Q: What does WC give for the (001) face of face-centered cubic Pd (21.3-Å-thick slab)?
A: The workfunction is 5.07 eV.
When Pd (fcc, Fm-3m) is measured, the work function is 5.12 eV.

Q: What does r2SCAN+D3(BJ) give for a two-dimensional (2D) nanosheet of Ca2CuO2Br2 (space group I4/mmm) (3 layers thick)?
A: The workfunction is 5.50 eV.